Simulation summary

| Compound | Space group | Case | Functional | Remark | Result |
|---|---|---|---|---|---|
| monoclinic HfO2 | #14 | N_O-N_O associate, charge -1, spin 1/2, on the O site with 4 Hf at a mean 2.20 Å and the O site with 4 Hf at a mean 2.20 Å, about Ci symmetry, nucleus: Hf with 5 O at 2.05 to 2.26 Å and 2 N at 2.11 to 2.25 Å, 2.11 Å from the atom with the most spin, mean of 2 alike | HSE06 | this charge is never the stable one; the isotropic part lacks core polarization | principal ¹⁷⁷Hf hyperfine value (smallest in size) -19.2 MHz; principal ¹⁷⁷Hf hyperfine value (middle in size) -26.7 MHz; principal ¹⁷⁷Hf hyperfine value (largest in size) -27.8 MHz |
| reaction CO* → C* + O* on Si-terminated TaSi2(10-12) | - | - | harmonic transition-state theory on optB88-vdW//rev-vdW-DF2 | the same calculation in rev-vdW-DF2 missed its lab check on barriers | log10 of the forward rate constant in s⁻¹ (200 °C) 1.4; log10 of the forward rate constant in s⁻¹ (300 °C) 3.2; log10 of the forward rate constant in s⁻¹ (400 °C) 4.5; log10 of the reaction probability per collision from the gas (300 °C) -0.9 |
| CH3NCH2 adsorbed on C49 TiSi2(021) with Si termination (a < c < b setting) | - | - | rev-vdW-DF2 | - | zero-point energy change on adsorption 0.06 eV; net Bader charge on the adsorbate -1.28 e; work function change on adsorption (one adsorbate per 1.36 nm²) -0.55 eV; highest harmonic wavenumber of the adsorbate 3006 cm-1 |
| bare Mo(110) surface | - | reaction OctPO3H2 → C8H18O3P* + H* (by C-H scission; OctPO3H2 = octylphosphonic acid), 1.54 nm² cell | optB88-vdW//r²SCAN+rVV10 | r2SCAN+rVV10 missed its lab check on barriers; crowded by its periodic images | activation barrier (from the adsorbed state) 0.84 eV |
| SiMe3Cl adsorbed on dried amorphous SiO2, with strained, exposed Si and 1.4 free OH per nm² | - | coverage 0.69 per nm², intact | r²SCAN+rVV10 | one small patch, and a learned potential made the glass; the surface is metastable, as it has a lower form | deformation energy of the surface 0.04 eV; deformation energy of the adsorbate 0.03 eV; interaction energy of the deformed adsorbate and surface -0.76 eV; nonlocal dispersion term of the adsorption energy -0.40 eV |
| RuSi | #221 | Ru randomly substituted for Si, 6.1 per 100 lattice sites, or 12% of the Si sites, atoms at rest, averaged over directions | LDA + Kubo-Greenwood on PBEsol geometries | not checked against measurements | residual resistivity 154 μΩ cm; residual resistivity per defect concentration 25 μΩ cm per % of sites |
| rutile TiO2 codoped with 1 Al_Ti and 1 F_O per 8 f.u. | - | lowest arrangement found, (110) film at 0% biaxial strain, space group Cm, the ideal rutile cell's axes a ≤ b | LDA | the same calculation in PBEsol on the r2SCAN+rVV10 structure missed its lab check | optical permittivity along a 6.39; optical permittivity along b 6.39; optical permittivity along c 7.45 |
| gas-phase ion-pair formation e⁻ + Ru(CO)4(thf) → Ru(CO)4⁻ + THF⁺ + e⁻ | - | thf: tetrahydrofuran | B2GP-PLYP-D3(BJ)//ωB97X-D3(BJ) | not checked against measurements | thermochemical threshold energy at 0 K 8.07 eV |
| hydroxylated anatase TiO2(001), with 4.7 terminal OH per nm² | - | F atom (in C2F3O2; bonded to C; one of 3 alike) of the adsorbed product of the step OH* + CF3COOH → O2CCF3* + H2O, coverage 0.78 per nm² | PBEsol ΔSCF on r²SCAN+rVV10 geometries | not checked against measurements; the real surface's full reconstruction is left out; the product may have lower forms | core-level F 1s binding-energy shift (relative to F bonded to C in gaseous CF3COOH) -1.24 eV |
| epitaxial Ru strained to the in-plane lattice of Ni(110) | - | - | rev-vdW-DF2 | the same calculation in r2SCAN+rVV10 missed its lab check on wetting | energy per atom to add monolayer 3 from the unstrained bulk metal 0.60 eV |
| a-In–Ga–Zn–O with cation ratio In:Ga:Zn = 2:1:2 | - | In atom (bonded to 5 O; 3.50 Å from the defect) at an O vacancy holding one H (charge +1; as H on metal; the missing O was bonded to 2 In, 1 Ga and 1 Zn; nearest metals Zn at 1.9 Å, In at 2.2 Å, Ga at 2.4 Å, In at 2.6 Å and Zn at 3.1 Å) | r²SCAN | not checked against measurements; a learned potential made the glass; without the cell's charged background, about 0.2 eV higher per unit of positive charge; with the core hole its sign may differ | initial-state In 1s binding-energy shift (relative to its element's mean in the defect-free film) 0.18 eV; initial-state In 1s binding-energy shift (relative to the same atom without the defect) 0.20 eV |
| NH3/Cu(111) | - | - | detailed balance with unit sticking on optB88-vdW//rev-vdW-DF2 | the same calculation in rev-vdW-DF2 missed its lab check on binding energies | log10 of the desorption rate constant in s⁻¹ (200 °C) 8.6; log10 of the desorption rate constant in s⁻¹ (300 °C) 9.6; log10 of the desorption rate constant in s⁻¹ (400 °C) 10.4 |